Computed values

m-HfO2(-111) bearing 2.3 nm⁻² terminal and 2.3 nm⁻² bridging OH, then with F substituted for OH at 4.6 nm⁻², recoil ejection of HfF from the surface, Hf at z_top − 1.19 Å (z_top = highest atom), HfF kicked as one unit along the outward normal with its shared ligands, bonded to the surface via 5 Hf-O, 1 Hf-F and 1 F-Hf, A = 1.31 nm², T = 0 K; DFT-r2SCAN (remark: not checked against measurements); unrelaxed binding energy of HfF (cost of removal as a neutral unit, all atoms fixed) 22.21 eV